DFT results

r2SCAN+rVV10 predicts that the (001) surface plane of lead aluminum titanium oxide PbAl2TiO6 (C2/c) (film thickness 8.3 Å) has an E_vac − E_VBM of 6.08 eV.
PBEsol predicts that the (11-20) surface plane of strontium bismuth iodide Sr2BiI (R-3m) (film thickness 7.3 Å) has an E_vac − E_VBM of 3.48 eV.